DFT results

Eu$_{2}$Ca$_{2}$As$_{2}$O in I4/mmm, m/n superlattice, m = 1, n = 1 by PBEsol => magnetization M 2.0 μB per atom
NaAgCdSeS in P3m1, 3 + 3 superlattice by r2SCAN => D$_{calc}$ 5.150 g cm⁻³, average distance from each atom to its closest neighbor 2.696 Å, lattice parameter a 4.302 Å, unit-cell edge length c 21.39 Å, mean bond length at the Se site for 7-fold coordination 2.834 Å, mean bond length at the S site for 7-fold coordination 2.823 Å
cubic BAs by HSE06 => calculated E$_{g}$ 1.9 eV [experimental value: band gap 1.82 eV (zincblende)]
PdNiCo$_{8}$ in Pmmn, m/n superlattice, m = 2, n = 2 by MACE-MPA-0 (machine-learned potential) => isotropic shear modulus μ (Hill approximation) 98.10 GPa, modulus of elasticity (Hill average) 251.7 GPa, Voigt-Reuss-Hill Poisson ratio ν$_{VRH}$ 0.283, polycrystalline longitudinal elastic wave velocity v$_{l}$ 5.926 km s⁻¹, polycrystalline transverse sound velocity 3.260 km s⁻¹, Θ$_{D}$ (elastic) 480.0 K